Simulation summary

- tetragonal KBa$_{2}$BiO (P4/mmm, #123): HSE density ρ 5.704 g/cc, mean distance to the closest neighbouring atom 2.912 Å, lattice parameter a 5.424 Å, cell length c 5.332 Å, average Bi-site bond length (12 nearest neighbors) 3.814 Å